DFT results

According to DFT (r2SCAN), a Ga atom (bonded to 5 O; 2.84 Å from the defect) at interstitial H (charge -1; as a hydroxyl; nearest metals In at 2.4 Å, In at 2.5 Å, In at 2.6 Å, Ga at 2.8 Å and In at 3.1 Å) in non-crystalline In-Ga oxide of metal composition In:Ga = 2:1 (remark: not checked against measurements; a learned potential made the glass; the structure isn't a minimum in HSE06; it may ionize in a larger cell; metals trap two of the electrons, and in HSE06 such forms are almost never as stable as charge +1; without the cell's charged background, about 0.2 eV higher per unit of positive charge; with the core hole its sign may differ) has an initial-state Ga 1s core-level binding energy shift relative to the Ga average in the defect-free film of -0.21 eV and an initial-state Ga 1s core-level binding energy shift relative to the same atom in the defect-free structure of -0.01 eV. At the r2SCAN ΔSCF on r2SCAN+rVV10 geometries level, an N atom (bonded to 2 H and C, and to Cu of the surface) of intact adsorbed MeNH2 on uncovered (111) face of copper (coverage 1.14 per nm²) (remark: not checked against measurements) shows a core-level N 1s binding-energy shift (relative to N bonded to 2 H and C in gaseous MeNH2, after adding the adsorbate-free surface's work function) of -0.37 eV, an initial-state part of the N 1s shift (relative to N bonded to 2 H and C in gaseous MeNH2, after adding the adsorbate-free surface's work function) of 2.76 eV and a final-state (screening) part of the N 1s shift (relative to N bonded to 2 H and C in gaseous MeNH2, after adding the adsorbate-free surface's work function) of -3.13 eV. At the r2SCAN+rVV10//rev-vdW-DF2 level, conversion of one MoF6(g) with 3 HCHO(g) to Mo(s), releasing 3 CO(g) and 6 HF(g) (remark: this method missed its lab check, putting depositions too far uphill) shows an electronic energy change of the reaction, ΔE of 2.92 eV, a free energy of reaction, ΔG_r, at 200 °C and a partial pressure of 1 bar for each gas of -0.58 eV, a free energy of reaction, ΔG_r, at 300 °C and a partial pressure of 1 bar for each gas of -1.28 eV and a free energy of reaction, ΔG_r, at 400 °C and a partial pressure of 1 bar for each gas of -1.98 eV. At the optB86b-vdW level, a parallel bilayer of H-MoTe2 in AbA BcB stacking (under a vertical pressure of 4 GPa, sites lettered from the bottom, anions in capitals) (remark: not checked against measurements) shows a potential step (top vacuum minus bottom vacuum) of -102.4 mV, an interlayer shear phonon frequency with the layers treated as rigid of 25.7 cm⁻¹, a wavenumber of the rigid-layer breathing mode of 40.7 cm⁻¹, a splitting between the two highest valence bands at K of 129 meV and an average electrostatic potential at the top-layer atoms relative to the bottom-layer atoms of -96.1 mV. At the DFT (r2SCAN) level, Ta at the Cu(111)/TiN(111) coincidence interface with N-terminated TiN (substituting on the most open Cu site, one solute atom per 0.66 nm², matched at 4:3 surface cells, rotated by 30°, TiN strained by -2.4% and -2.4%) (remark: not checked against measurements; an idealized interface, with no sites tried inside the TiN; the two sides sheared, so it depends on the coverage) shows an E_seg relative to a substitutional site in bulk Cu (negative if bound) of -0.01 eV. According to r2SCAN+rVV10, the reaction O-H* + Hf(NMe2)4 → O-Hf(NMe2)3* + HNMe2 (Hf(NMe2)4 = tetrakis(dimethylamido)hafnium) at a full inhibitor layer of trimethoxy(propyl)silane (bound by Si(nPr)(OMe)3 + H* → SiC5H13O2* + CH4O; 1.8 per nm²) on TiN(111) with a full monolayer of O at the next-layer N lattice sites and 1/3 ML H bonded to O (1.62 nm² cell) (remark: not checked against measurements; an unconfirmed saddle) has a ΔE_TS (vs. separated reactants) of 1.52 eV and an activation energy from the adsorbed state of 2.51 eV. According to r2SCAN+rVV10, a Y atom (bonded to 15 C) of gaseous tris(methylcyclopentadienyl)yttrium (Y(MeCp)3) (isolated molecule) has a shortest Y-C bond distance of 2.65 Å and a longest Y–C bond length of 2.72 Å. According to r2SCAN on HSE06 geometries, a Ni-on-Ga substitution (Ni_Ga) in hexagonal GaN (charge -1, spin 1, about C1 symmetry, nucleus: N with 3 Ga at 1.90 to 1.92 Å and 1 Ni at 2.01 Å, 2.01 Å from the atom with the most spin, the lower in isotropic coupling's size of 2 such) has an e²Qq/h (¹⁴N) of -0.82 MHz and a Voronoi spin population of the atom of 0.080 electrons. According to DFT (r2SCAN), a Sn-on-Cu substitution (Sn_Cu) in CuAl2 (I4/mcm, No. 140) (remark: not checked against measurements) has a defect formation energy relative to the lowest-energy Sn site at the Cu-rich limit where a native defect becomes spontaneous of 2.01 eV, a defect formation energy relative to the lowest-energy Sn site at the Al-rich limit where a native defect becomes spontaneous of 0.68 eV and a formation energy above that of the most favorable Sn site, for chemical potentials at the middle of their allowed range of 1.35 eV. According to r2SCAN with a full core hole, an O atom (neighbours Zn at 1.88 Å (which has 4 O), Zn at 2.00 Å (5 O), Zn at 2.05 Å (4 O), In at 2.16 Å (6 O)) in amorphous InGaZnO_x (In/Ga/Zn molar ratio 1/3/6) (defect-free, quenched sample 4, rearranged to a lower form, 1 eV broadening, energy scale calibrated to ZnO's measured peak) (remark: such values missed their lab check; a learned potential made the glass) has an O K-edge XANES onset energy at σ = 0.25 Mb of 532.07 eV, a center of mass of the O K-edge XAS spectrum between 528 and 548 eV of 538.70 eV, a position of the 1st of 4 absorption peaks at the O K edge of 534.3 eV, an O K-edge XAS peak position (peak 2 of 4) of 536.6 eV, an E_peak (O K-edge absorption, peak 3 of 4) of 540.9 eV and an O K-edge XAS peak position (4th of 4 peaks) of 545.6 eV. According to ωB97X-D3(BJ), the transition state of the gas-phase ligand exchange IrCl3 + Si2H6 → IrHCl2 + SiH3SiH2Cl (triplet path) has an incipient Si–Cl bond distance of 2.69 Å and a Mayer bond order (MBO) of the Si–Cl bond being formed of 0.38. At the ωB97M-V//ωB97X-D3(BJ) level, F loss from C3F3⁺ to give CFCCF⁺ in the gas phase (parent molecule: trifluoropropargyl radical) (remark: not checked against measurements) shows a dissociation energy at 0 K of 5.59 eV.